Formula, Symmetry, Case, Theory, Calculated electronic band gap [eV]
ordered MnSi₀.₅Ge₀.₅, "P2₁, no. 4", "(001) biaxial strain, ε = +0.8%", HSE06, 0.00